Simulation summary

Compound  Symmetry  Case  experimental value  Theory  Remark  Result
orthorhombic nickel germanide  Pnma  +1.5% uniaxial strain parallel to [010]  -  DFT-LDA  -  density of states within about 0.2 eV of the Fermi energy 0.331 states/eV per atom
trigonal Al3P2As  P3m1  -  -  GGA-PBEsol  without LO-TO splitting  highest optical phonon frequency at Γ 435 1/cm
hexagonal magnesium zinc oxide (MgZnO2)  P-6m2  under an applied pressure of 2 GPa  -  r²SCAN  -  lattice parameter a 3.457 Å; c-axis lattice parameter 4.256 Å; crystallographic density Dx 4.587 g/cm³; mean nearest-neighbour distance 1.996 Å; minimum first-shell distance around O 1.996 Å; distance from O to its farthest first-shell neighbor 2.128 Å
orthorhombic potassium lanthanum tin oxide (KLaSn2O6)  Imm2  -  -  GGA-PBEsol  -  heat of formation -2.21 eV atom⁻¹
trigonal indium telluride (In2Te)  P-3m1  -  In2Te (orthorhombic, Pnnm): formation enthalpy = -79.9 kJ/mol, or -0.276 eV/atom (298 K)  MS2  doubtful: it includes the strain energy of another functional's geometry  heat of formation -0.16 eV atom⁻¹
trigonal intermetallic MgAu2ZnIn  P3m1  -  -  GGA-PBEsol  -  bulk modulus B0 92 GPa
monoclinic Cd2Hg2SeS3  C2  -  -  HSE  -  calculated bandgap energy 1.05 eV
InVO2  R-3m  +3% shear strain between [0001] and [1-100]  -  HSE03  -  density of states within about 0.2 eV of the Fermi energy 0.043 states/eV per atom; degree of spin polarisation around EF -20.82 %; largest atomic spin magnetic moment 1.667 μ_B; strain energy per atom 1.549 meV per atom; τ 1.253 GPa
MgAg2SnS4  P-42m  -  -  GGA-PBEsol  -  hole conductivity effective mass (directional harmonic mean) 0.283 m_0; GH 15.61 GPa; polycrystalline Young's modulus (Hill) 43.17 GPa; C11 72.90 GPa; C12 55.83 GPa
trigonal sodium indium scandium sulfide (Na2InScS4)  P-3m1  -  -  r²SCAN  -  me* 0.71 m_0
NbF4  I4/mmm  -1% uniaxial strain along [100]  -  vdW-DF2  -  volume 14.0 Å3/atom
monoclinic ScPS2Se2  C2  -  -  HSE  -  me* 0.94 m_0
GaAl3N4  R3m  on the lattice of InAl3N4  -  r²SCAN  -  mean nearest-neighbour distance 1.954 Å; Ga-site bond length averaged over the 4 nearest neighbours 1.991 Å
SrCdAg5  I-4m2  -  -  HSE  doubtful  density of states within about 0.2 eV of the Fermi energy 0.381 states/eV per atom
Ca2RhCuGa  Imm2  at 0.5 GPa  -  r²SCAN  -  distance from Ca to its farthest first-shell neighbor 3.564 Å; change in cell volume -0.758 %
Sn2TaSe4Te2  C2/m  +1% biaxial strain in the (001) plane, other dimensions held  -  rVV10  -  lowest Γ-point phonon frequency excluding acoustic modes (imaginary reported as negative) -78.73 1/cm
Nb2PtS4Se2  P3m1  -  -  r²SCAN+rVV10  -  density of states within about 0.2 eV of the Fermi energy 0.482 states/eV per atom
monoclinic In2AlGaS2Se2  Pm  -  -  PET-MAD-S 1.6+D3(BJ) (machine-learned potential)  -  heat of formation -0.75 eV atom⁻¹
Pt3AuAl8  Pm-3m  -  -  r²SCAN  without LO-TO splitting  highest optical phonon frequency at Γ 330 1/cm
trigonal Ga3P2As  P3m1  -  -  PET-OMAD-S (machine-learned potential)  -  average κL at 300 K 32.82 W/mK; basal-plane (⊥ c) lattice thermal conductivity at T = 300 K 34.76 W/mK; c-axis lattice thermal conductivity at 300 K 28.94 W/mK; directionally averaged lattice thermal conductivity at 300 K without isotope scattering 33.80 W/mK
tetragonal intermetallic TiRh2Pd  P4/mmm  -  -  GGA-PBEsol  -  bulk modulus B0 243 GPa
monoclinic LiCuGa2Se2S2  C2  -  -  HSEsol  -  me* 0.20 m_0
tetragonal intermetallic OsIn3  P42/mnm  -  -  PET-OMat-S (machine-learned potential)  without LO-TO splitting  highest optical phonon frequency at Γ 222 1/cm
tetragonal lithium indium gallium selenide (Li2InGaSe4)  I-4  lattice fixed to that of Li2InGaS4  -  DD-r²SCANH  -  calculated lowest direct band-gap energy E_dir 3.815 eV
rhombohedral CaPdP2O6  R3  -  -  MACE-MPA-0 (machine-learned potential)  -  heat of formation -2.03 eV atom⁻¹
BaNiZn  P63/mmc  -  -  MACE-MPA-0 (machine-learned potential)  -  volume 25.3 Å3/atom
tetragonal silver copper indium selenide (AgCuIn2Se4)  I-42m  -  -  r²SCAN  -  lattice parameter a 5.948 Å; c-axis lattice parameter 11.85 Å; crystallographic density Dx 5.679 g/cm³; mean nearest-neighbour distance 2.494 Å; average bond length from In to its 4 closest atoms 2.625 Å
Zr2S3Se  Pm  -  -  PET-MAD-S 1.6 (machine-learned potential)  doubtful: it includes the strain energy of another functional's geometry  heat of formation -1.76 eV atom⁻¹
ScRhPd2  P4/mmm  -  -  SevenNet-0 (machine-learned potential)  without LO-TO splitting  highest optical phonon frequency at Γ 172 1/cm
rhombohedral MgCd4Se2Te3  R3m  under an applied pressure of 4 GPa  -  HSE  -  lattice parameter a 4.390 Å; c-axis lattice parameter 53.79 Å; crystallographic density Dx 5.630 g/cm³; mean nearest-neighbour distance 2.664 Å; minimum first-shell distance around Se 2.596 Å; distance from Se to its farthest first-shell neighbor 2.643 Å
trigonal barium lanthanum silver antimonide (BaLaAg2Sb2)  P-3m1  lattice fixed to that of BaLaPd2Sb2  -  WC  -  density of states within about 0.2 eV of the Fermi energy 0.562 states/eV per atom
SrCaAuBi  F-43m  -  -  WC  doubtful: the gap is so narrow that the bands may be inverted  me* 0.42 m_0